DFT results

Q: What does HSE06 ΔSCF on r²SCAN+rVV10 geometries give for a surface Hf atom (bonded to 6 O, and to O of the adsorbate; 1.9 Å below the adsorbate-free surface's top heavy atom; one of 2 alike) beside intact adsorbed MeSO3H on surface-hydroxylated m-HfO₂(-111) (2.3 OH_t and 2.3 OH_br per nm²) (coverage 0.76 × 10¹⁴ cm⁻²) (remark: its lab check passed, but had no case like this; at best metastable, as a reacted form is lower; less sure for a transition metal in a compound)?
A: The ΔBE(Hf 4f7/2) vs. the substrate peak is 0.24 eV.